RbK3H4 (Pm-3m) was studied in r²SCAN, where its volume equals 23.9 Å3/atom.
Within r²SCAN, ZrCu3Zn9 (C2/m) is found to have a volume of 13.9 Å3/atom.